Simulation summary

We ran v2-sregTM on rhombohedral dichromium trisulfide (Cr$_2$S$_3$) [R$\bar{3}$c] and found that its magnetic moment is 0.00 μB per atom.

We ran rVV10 on tetragonal Cu$_2$RhCo$_4$Ni [P4/mmm] and found that its magnetic moment is 1.04 μB per atom.

We ran PBEsol+SOC on tetragonal SmMn$_2$Sn$_2$ [I4/mmm] (on the lattice of SmMn2Ge2) and found that its magnetic moment is 1.86 μB per atom.

When CsCrSO6 [P312] is calculated with DFT (r2SCAN), the magnetic moment is 0.11 μB per atom.

We ran hybrid DFT (HSE06) on TbNiBi [F-43m] and found that its magnetic moment is 2.00 μB per atom.

We ran hybrid DFT (HSE06) on monoclinic BiCrCl$_6$ [C2] (on the lattice of BiCrBr6) and found that its magnetic moment is 0.38 μB per atom.

We ran DFT (PBEsol) on Fe6GeSn [P4/mmm] and found that its magnetic moment is 1.42 μB per atom.

We ran DFT (PBEsol) on SrVF6 [R-3m] and found that its magnetic moment is 0.12 μB per atom.

When orthorhombic WMn$_2$B$_4$ [Immm] is calculated with DFT (r2SCAN), the magnetic moment is 0.60 μB per atom.

We ran HISS on SrMnBi2 [I-4m2] (at 1.5 GPa) and found that its magnetic moment is 0.00 μB per atom.

When triclinic FeTeCl$_7$ [P1] (at 8 GPa) is calculated with DFT (LDA), the magnetic moment is 0.56 μB per atom.

When Fe6AlSnC2 [P4/mmm] (P4/mmm order with 67% unlike pairs) is calculated with DFT (r2SCAN), the magnetic moment is 1.15 μB per atom.